Relaxed structures from a DFT study of antisite disorder in Pt2Al3 (P-3m1); long-range order parameter 0.00, where 1 is ordered and 0 random

They can include metastable forms, forms that only their symmetry keeps from distorting, and reference structures, such as a clean host or a free molecule. Many lattices were held, and may come from another functional. Learned potentials proposed many of the starting structures, and made any amorphous part.

A periodic cell (120 Al and 80 Pt atoms), relaxed in PBEsol with the lattice free:
200
Lattice="-6.188 10.4883 5.2602 13.0866 7.4007 0.0071 -2.0919 3.5291 -15.8848" pbc="T T T"
Pt -1.881 5.265 -15.082
Al 4.104 8.459 -14.972
Al 1.762 9.648 -14.347
Al 8.162 8.855 -14.178
Al 8.972 11.896 -14.146
Al 4.88 12.909 -13.806
Al 0.137 5.653 -13.735
Al -1.445 3.432 -13.435
Al -2.791 6.821 -13.3
Pt 6.846 10.904 -13.228
Al 2.506 6.677 -12.927
Pt 0.312 8.131 -12.932
Al 4.416 10.165 -12.866
Pt -4.325 9.602 -12.548
Al 7.403 13.34 -12.438
Al 4.29 16.307 -12.305
Pt 3.169 13.936 -12.213
Pt -1.539 12.812 -12.145
Al 9.048 10.311 -11.947
Pt 4.571 7.609 -11.679
Al 2.22 8.952 -11.567
Al 5.358 18.803 -11.634
Al -2.043 8.956 -11.505
Al -4.159 11.885 -11.534
Al 0.361 4.412 -11.36
Al 6.621 9.147 -11.447
Pt -1.362 6.205 -11.251
Pt 2.78 11.316 -11.302
Al -1.289 15.232 -11.3
Al 1.67 15.641 -11.288
Pt 0.065 10.434 -11.158
Pt 5.396 12.36 -11.242
Pt -4.07 7.21 -11.054
Al 0.744 12.897 -11.108
Pt 2.621 17.971 -11.071
Pt -6.062 13.35 -10.857
Al 7.135 16.386 -10.873
Pt -1.866 3.174 -10.698
Al 0.195 7.744 -10.182
Al 4.621 14.594 -10.142
Pt 4.004 20.296 -10.042
Al 4.288 9.506 -9.9
Al -1.899 11.747 -9.942
Al 9.729 12.516 -9.84
Al 7.148 13.493 -9.783
Al -3.705 14.904 -9.845
Pt -3.884 10.048 -9.715
Pt 5.079 17.052 -9.679
Al 2.158 5.067 -9.451
Al 4.856 6.27 -9.517
Pt 2.71 7.634 -9.479
Pt 8.407 9.535 -9.548
Al 6.366 10.976 -9.39
Pt 2.255 14.063 -9.277
Al -5.986 11.343 -9.188
Al 3.907 12.171 -9.19
Pt -1.708 16.527 -9.185
Al -0.764 4.952 -9.057
Al 1.716 10.145 -9.101
Al 2.671 16.593 -8.97
Pt -1.237 9.523 -8.908
Al -0.122 14.578 -8.852
Al -3.03 7.795 -8.678
Pt 0.235 12.011 -8.426
Al 6.607 15.488 -8.291
Pt -2.257 13.453 -8.112
Pt -5.132 13.702 -8.142
Pt 8.027 12.025 -7.98
Al 0.317 17.337 -7.832
Pt 6.514 6.423 -7.665
Pt 0.782 8.192 -7.743
Pt 4.529 19.024 -7.713
Al 6.877 8.94 -7.59
Pt 0.81 3.86 -7.495
Al 9.962 10.522 -7.499
Pt -2.393 5.645 -7.39
Al -2.881 10.916 -7.382
Pt 2.492 6.173 -7.18
Pt -4.692 9.147 -7.072
Al 4.241 10.408 -7.11
Al 2.312 12.432 -7.123
Al 5.777 12.864 -7.073
Al 4.662 16.635 -7.092
Al 1.697 15.156 -6.862
Al 9.025 7.358 -6.824
Al 4.477 7.525 -6.753
Al -1.468 15.499 -6.682
Al 0.025 10.186 -6.553
Al -6.294 11.979 -6.563
Al 8.403 14.051 -6.477
Al -0.011 6.276 -6.439
Pt -1.858 8.439 -6.444
Al -0.37 12.908 -6.176
Al -3.627 13.286 -6.081
Pt 6.43 10.702 -5.877
Pt 2.711 8.893 -5.719
Pt 6.063 14.979 -5.731
Pt 2.797 3.955 -5.601
Pt 10.629 8.949 -5.635
Al 3.85 18.502 -5.424
Al -1.181 3.901 -5.332
Pt 9.246 11.752 -5.319
Pt 6.656 7.751 -5.198
Pt 3.243 16.048 -5.207
Al -2.257 6.411 -4.97
Pt -1.797 11.156 -4.965
Pt -4.617 11.184 -4.928
Pt 1.853 13.493 -4.938
Al 2.362 6.372 -4.755
Pt 0.11 1.941 -4.69
Al -3.885 8.818 -4.747
Al 8.43 9.427 -4.635
Al 4.863 9.272 -4.504
Al 2.697 11.172 -4.503
Pt -1.783 14.211 -4.541
Al 6.326 17.339 -4.523
Al 1.473 17.592 -4.471
Al 6.928 12.688 -4.45
Al 4.295 13.874 -4.19
Pt 0.568 9.888 -4.097
Pt -0.053 5.963 -3.947
Al 6.098 5.702 -3.848
Al -6.307 12.688 -3.757
Al 1.264 3.914 -3.519
Pt -1.769 8.455 -3.531
Pt 4.971 11.523 -3.417
Al 0.209 12.256 -3.383
Al -3.634 12.905 -3.438
Pt 8.897 14.037 -3.45
Pt 3.911 4.773 -3.282
Pt 11.484 7.875 -3.223
Al 2.358 8.562 -3.153
Pt 4.73 18.952 -3.183
Al 6.685 15.045 -3.083
Al 2.108 15.257 -3.024
Al 9.052 11.525 -2.864
Pt 4.593 16.267 -2.816
Al 6.859 8.084 -2.707
Al -3.15 10.245 -2.433
Al -1.982 6.247 -2.158
Pt 8.987 9.191 -2.214
Pt 2.752 12.775 -2.249
Al 2.057 6.123 -2.102
Al -1.727 15.104 -2.112
Pt 0.144 2.379 -1.964
Pt -1.854 12.385 -1.893
Al 4.565 9.546 -1.774
Al -0.147 9.633 -1.766
Pt 7.06 12.799 -1.645
Pt 0.409 14.115 -1.545
Pt 0 5.006 -1.311
Al 6.291 17.979 -1.256
Pt 7.125 6.04 -1.221
Al 4.558 5.671 -1.134
Al -4.456 7.547 -1.102
Al 4.013 14.621 -1.1
Al -1.979 3.453 -0.961
Al 7.174 10.296 -0.962
Al 2.369 1.798 -0.946
Al 4.801 12.056 -0.904
Al -4.22 12.228 -0.915
Pt -2.137 8.372 -0.779
Pt 10.927 8.416 -0.621
Pt 6.212 15.499 -0.558
Al 2.89 7.988 -0.374
Pt 0.33 11.66 -0.389
Al 0.012 7.157 -0.256
Al 8.947 12.264 -0.198
Pt -4.489 9.901 -0.136
Pt 2.044 15.832 -0.107
Al 5.805 7.863 0.024
Al 8.643 7.57 0.098
Pt 3.175 10.539 0.128
Al 2.108 13.232 0.326
Al 1.414 4.033 0.44
Al -1.887 10.656 0.392
Al -1.189 13.545 0.434
Pt 3.907 3.587 0.502
Pt 0.938 9.156 0.641
Al 4.223 16.826 0.573
Al -2.436 6.477 0.923
Al 6.457 13.473 0.896
Pt 9.074 10.068 0.973
Al 6.881 16.417 1.6
Pt -0.132 5.54 1.666
Pt -3.347 12.312 1.702
Al 4.364 11.896 1.835
Pt -1.454 8.542 1.919
Al 4.119 8.977 1.957
Al 0.555 11.257 2.006
Al 1.421 7.349 2.346
Al 2.397 15.353 2.294
Al -3.651 9.759 2.377
Al 8.784 12.381 2.362
Pt 2.23 12.917 2.853
Al -1.519 13.436 3.432
Pt -1.58 10.986 3.498
Al 4.384 16.629 3.61
Al -6.075 10.514 3.839
Al 2.15 14.416 4.949
